{"formula": "CaPd4", "sg": "#74", "xc": "DFT (r2SCAN)", "ħω_p (intraband, unscreened) [eV]": 4.05, "lowest unscreened intraband plasma energy over electric-field directions [eV]": 3.42, "energy of the lowest plasmon mode [eV]": 8.78, "quasi-static Q_LSPR (−ε1/ε2) at 633 nm": 0.24, "solar absorptance of an opaque sample [%]": 39, "fraction of daylight transmitted by a 10-nm-thick film [%]": 27}
{"formula": "Ag2ZnNiF6", "sg": "#2", "xc": "r²SCAN+U", "me* [m0]": 0.46}
{"formula": "YZnGa", "sg": "Imm2", "xc": "DFT (r2SCAN)", "Zn–Ga nearest-neighbor distance [Å]": 2.51, "Y–Zn nearest-neighbor distance [Å]": 3.10}
{"formula": "Mg12Pd5Ga2", "sg": "#12", "xc": "DFT (r2SCAN)", "DOS(EF) [per eV per atom]": 0.32}
{"formula": "Y2MgPt3Ga4", "sg": "#115", "xc": "DFT (r2SCAN)", "mean Bader atomic volume of yttrium [Å3]": 16.0, "mean Bader atomic volume of magnesium [Å3]": 6.0, "mean Bader atomic volume of platinum [Å3]": 27.0, "mean Bader atomic volume of gallium [Å3]": 17.1}
{"formula": "SrHgPaCl6", "sg": "#163", "xc": "r²SCAN+rVV10", "centroid of the occupied Cl 3p PDOS (E_VBM = 0) [eV]": -4.11}
{"formula": "YSc12Al3", "sg": "#123", "xc": "DFT (r2SCAN)", "V/N [A^3/atom]": 23}
{"formula": "KNaTaCl6", "sg": "#163", "xc": "hybrid DFT (HSE06)", "max abs(m) in Ta atomic spheres [μB]": 0.56}
{"formula": "Ca2Pt4CuSi3", "sg": "#115", "xc": "DFT (r2SCAN)", "remark": "elastically unstable", "C11 [GPa]": 169, "C12 [GPa]": 90.3, "C13 [GPa]": 139, "C33 [GPa]": 185, "C44 [GPa]": 40.3, "C66 [GPa]": -7.1}
{"formula": "Ca2MgAu2", "sg": "#127", "xc": "DFT (r2SCAN)", "Drude plasma frequency [eV]": 4.90, "root mean square (RMS) electron velocity on the Fermi surface [×10⁵ m/s]": 6.68, "interconnect figure of merit ρλ [×10⁻¹⁶ Ω m²]": 15.0, "min. plasma freq. [eV]": 4.65, "largest intraband plasma frequency [eV]": 5.02, "product of bulk resistivity and mean free path (ρ0λ) along the optimal axis [×10⁻¹⁶ Ω m²]": 14.5}
{"formula": "Sr2Pt7AlAs3", "sg": "#119", "xc": "DFT (r2SCAN)", "number of 5d electrons per platinum atom in filled states": 9.0, "DOS-weighted average of E − EF over occupied Pt 5d states [eV]": -3.53, "number of 3p electrons per aluminum atom in filled states": 2.1, "DOS-weighted average of E − EF over occupied Al 3p states [eV]": -4.89, "number of 4s electrons per arsenic atom in filled states": 1.6, "DOS-weighted average of E − EF over occupied As 4s states [eV]": -12.01}
{"formula": "RbK2AcF6", "sg": "#12", "xc": "DFT (r2SCAN)", "energy above hull (E_hull) [meV per atom]": 109, "cohesive energy [eV/atom]": 4.61, "D_calc [g cm⁻³]": 3.71, "formation energy E_f calculated with spin–orbit coupling (SOC) [eV/atom]": -3.483}
{"formula": "CsMnS2", "sg": "#12", "xc": "r²SCAN+rVV10", "V/N [A^3/atom]": 29}
{"formula": "C12H24Al2F12N24Zn3", "sg": "#148", "xc": "r²SCAN+rVV10", "V/N [A^3/atom]": 10}
{"formula": "CoGe13Si17P", "sg": "#6", "xc": "DFT (r2SCAN)", "number of 3d electrons per cobalt atom in filled states": 7.9, "DOS-weighted average of E − EF over occupied Co 3d states [eV]": -1.95, "number of 4s electrons per germanium atom in filled states": 1.3, "DOS-weighted average of E − EF over occupied Ge 4s states [eV]": -9.45, "number of 4p electrons per germanium atom in filled states": 2.7, "DOS-weighted average of E − EF over occupied Ge 4p states [eV]": -3.87}
{"formula": "Tl3Mg2SbTe6", "sg": "#12", "xc": "r²SCAN+rVV10", "number of 5s electrons per tellurium atom in filled states": 1.8, "DOS-weighted average of E − EF over occupied Te 5s states [eV]": -10.82, "number of 5p electrons per tellurium atom in filled states": 4.6, "DOS-weighted average of E − EF over occupied Te 5p states [eV]": -2.20}
{"formula": "potassium tetraamidozincate", "sg": "#2", "xc": "r²SCAN shifted to the HSE06 gap", "direct absorption edge (α = 1 μm⁻¹) [eV]": 3.57, "calculated absorption edge offset above Eg [eV]": 0.04, "direct absorption edge (α = 10 μm⁻¹) [eV]": 6.08, "linear absorption coefficient (direct transitions, 589 nm) [per μm]": 0.00, "ideal PCE at 0.5 μm absorber thickness (direct transitions only) [%]": 0.9}
{"formula": "Y5Pt2", "sg": "#15", "xc": "DFT (r2SCAN)", "calculated fundamental gap including spin–orbit effects [eV]": 0.00}
{"formula": "Mg3Pt4Ga", "sg": "#139", "xc": "DFT (r2SCAN)", "rigidity modulus [GPa]": 75.6, "elastic modulus [GPa]": 195, "Poisson coefficient": 0.29, "D_calc [g cm⁻³]": 12.6, "bulk modulus of elasticity [GPa]": 153, "A^U": 0.36}
{"formula": "Sn3P4", "sg": "#12", "xc": "DFT (r2SCAN)", "interband imaginary permittivity ε″ at 0.5 eV": 19, "interband imaginary permittivity ε″ at 0.75 eV": 16, "interband imaginary permittivity ε″ at 1 eV": 16, "interband imaginary permittivity ε″ at 1.25 eV": 13, "interband imaginary permittivity ε″ at 1.5 eV": 17, "interband imaginary permittivity ε″ at 2 eV": 21}
{"formula": "ZrP2Se", "sg": "Pm", "xc": "hybrid DFT (HSE06)", "calculated smallest direct band-gap energy Eg,dir [eV]": 1.27, "calculated fundamental gap including spin–orbit effects [eV]": 0.13, "calculated Eg^dir (with SOC) [eV]": 1.26}
{"formula": "Hg2IBr3", "sg": "#25", "xc": "hybrid DFT (HSE06)", "calculated bandgap energy [eV]": 2.0}
{"formula": "TiRhIrIn", "sg": "#216", "xc": "DFT (r2SCAN)", "magnetic moment [μB per atom]": 0.2}
{"formula": "Sc4C2TeS", "sg": "#187", "xc": "DFT (r2SCAN)", "Drude plasma frequency [eV]": 2.83, "root mean square (RMS) electron velocity on the Fermi surface [×10⁵ m/s]": 5.44, "interconnect figure of merit ρλ [×10⁻¹⁶ Ω m²]": 35.9, "min. plasma freq. [eV]": 0.39, "largest intraband plasma frequency [eV]": 3.45, "product of bulk resistivity and mean free path (ρ0λ) along the optimal axis [×10⁻¹⁶ Ω m²]": 24.2}